{"compound": "cubic BaS(100) covered by cubic Ta(100)", "method": "r2SCAN+rVV10", "remark": "this method failed a lab check: work of separation", "interfacial work of separation [J/m^2]": 1.12}